| Compound | Space group | Method | Result |
|---|---|---|---|
| Ca3Ge3Si | C2/m | r2SCAN | electrons per atom (filled shells, Ge 4s) 1.6; band centre from the Fermi level (filled shells, Ge 4s) -8.61 eV; electrons per atom (filled shells, Ge 4p) 3.4; band centre from the Fermi level (filled shells, Ge 4p) -2.86 eV; electrons per atom (filled shells, Si 3p) 3.0; band centre from the Fermi level (filled shells, Si 3p) -4.02 eV |
| MnMgO2 | Fd-3m | r2SCAN | mean spins with what they induce (Mn) 4.95 μB |
| CaMgCu2 | R-3m | r2SCAN | field gradient Vzz (Ca) -2.61 ×10²¹ V/m²; field gradient's asymmetry (Ca) 0.00; quadrupole coupling size (Ca) 2.58 MHz; highest NQR line (Ca) 0.552 MHz; field gradient Vzz (Mg) 2.69 ×10²¹ V/m²; field gradient's asymmetry (Mg) 0.00 |
| C5H10N2O6 | P2_1 | r2SCAN+rVV10 shifted to the HSE06 gap | onset of direct absorption at 1 per μm 6.64 eV; theoretical onset above band gap 0.06 eV; onset of direct absorption at 10 per μm 7.26 eV; direct absorption at 589 nm 0.00 per μm; efficiency of an ideal solar cell 0.5 μm thick by direct absorption 0.0 % |
| Ga4NiSm | Cmcm | r2SCAN | shear modulus 53.0 GPa; Young's modulus 134 GPa; Poisson ratio 0.26; density 7.85 g/cm³; hydrostatic bulk modulus 94.8 GPa; universal anisotropy index 0.20 |
| MoNdBa2O6 | P-1 | r2SCAN+U | hole mass (at 19° from the normal to the ab plane) 2.9 m_e; hole mass (at 44° from b) 3.3 m_e; hole mass (at 44° from the normal to the bc plane) 23 m_e |
| Hf3Ba4O10 | I4/mmm | r2SCAN | mean Bader charge (Ba) 1.56 e; mean Bader charge (Hf) 2.67 e; mean Bader charge (O) -1.42 e |
| NpAgCsSe3 | Cmcm | r2SCAN+rVV10 | mean Bader charge (Cs) 0.80 e; mean Bader charge (Ag) 0.18 e; mean Bader charge (Np) 1.89 e; mean Bader charge (Se) -0.95 e |
| Rh4PtZn2Sn | P4/mmm | r2SCAN | interband ε2 (0.5 eV) 62; interband ε2 (0.75 eV) 53; interband ε2 (1 eV) 52; interband ε2 (1.25 eV) 37; interband ε2 (1.5 eV) 35; interband ε2 (2 eV) 27 |
| C12H16Br2CuN4O2 | P-1 | r2SCAN+rVV10 | elastic constant (C44) 7.3 GPa; elastic constant (C55) 5.5 GPa; elastic constant (C66) 5.6 GPa; elastic constant (C14) 2.3 GPa; elastic constant (C15) -0.7 GPa; elastic constant (C16) -0.1 GPa |
| Cu3Ag | R-3m | r2SCAN | reflectance (450 nm) 57 %; reflectance (550 nm) 69 %; reflectance (633 nm) 77 %; reflectance (650 nm) 79 % |
| V5MoAl2 | P-4m2 | r2SCAN | elastic constant (C11) 301 GPa; elastic constant (C12) 116 GPa; elastic constant (C13) 115 GPa; elastic constant (C33) 313 GPa; elastic constant (C44) 41.0 GPa; elastic constant (C66) 55.2 GPa |
| Ta2Te3Se | P-6m2 | r2SCAN+rVV10 | states at the Fermi level 0.43 per eV per atom |
| PdRhY2 | P4/mmm | r2SCAN | mean Bader charge (Y) 1.63 e; mean Bader charge (Rh) -1.72 e; mean Bader charge (Pd) -1.54 e |
| BaPoO3 | P21/m | r2SCAN | electron density of states mass 2.5 m_e; effective density of conduction states at 300 K 9.9e+19 per cm³; distance to the next conduction band 1.16 eV; hole mass 0.40 m_e; hole density of states mass 2.0 m_e; effective density of valence states at 300 K 6.8e+19 per cm³ |
| C9H15NO7 | P21 | r2SCAN+rVV10 | mean Bader charge (C) 0.27 e; mean Bader charge (H) 0.34 e; mean Bader charge (O) -0.91 e; mean Bader charge (N) -1.15 e |